Simulation summary

α-cristobalite SiO$_{2}$(101) with a single-silanol density of 4.9 nm⁻², band of the O-H stretch of weakly hydrogen-bonded OH bonded to Si (the higher in wavenumber of 2 such; 2 modes per cell) at the reacting site before the step O-H* + Mo(NMe2)4 → O-Mo(NMe2)3* + HNMe2, cell area 1.6 nm² | rev-vdW-DF2 | mean bond length ⟨r⟩ of the stretching bonds: 0.976 Å